{"formula": "monoclinic MnCu₂Zn₆", "sg": "C2/m, no. 12", "xc": "r²SCAN+rVV10", "remark": "not the ground state", "magnetic moment per atom [μB per atom]": 0.42}
{"formula": "tetragonal Cs₂MoOF₅", "sg": "I4mm, no. 107", "xc": "RS-DDH", "magnetic moment per atom [μB per atom]": 0.11}
{"formula": "La3CoGa3Ge2", "sg": "P-62m", "xc": "SOGGA", "magnetic moment per atom [μB per atom]": 0.03}
{"formula": "monoclinic Ag₂Cr₂SiS₆", "sg": "C2/m, no. 12", "case": "(010) facet, 10.2 Å slab", "xc": "HSE12", "remark": "not the ground state", "magnetic moment per atom [μB per atom]": 0.55}